reduced-density amorphous InGaZnO₄ (ρ = 5.24 g cm⁻³), Zn atom (neighbours O at 1.99, 2.00 and 2.03 Å; H at 1.73 Å; nearest metal Zn at 2.73 Å; 1.73 Å from the defect) at an O vacancy holding one H (charge +1; as H on metal; the missing O was bonded to 1 In, 1 Ga and 1 Zn; nearest metals In at 2.1 Å, Zn at 2.4 Å, Ga at 3.3 Å, In at 3.5 Å and Zn at 3.7 Å) by DFT (r2SCAN) (remark: not checked against measurements; a learned potential made the glass; includes a lasting rearrangement of the glass; without the cell's charged background, about 0.2 eV higher per unit of positive charge; with the core hole its sign may differ) → Zn 1s XPS binding energy shift (initial-state approximation) referenced to the mean of all Zn sites in the defect-free film 0.56 eV, initial-state Zn 1s core-level binding energy shift relative to the same atom in the defect-free structure 0.30 eV